Simulation summary

We ran the study of doping limits (r²SCAN, against HSE06's band edges) on Li₄MgN₂ (No. 12) and found that its p-type doping limit above the valence-band top is 1.19 eV, its n-type doping limit below the conduction-band bottom is 0.24 eV and its lower doping limit is 0.24 eV.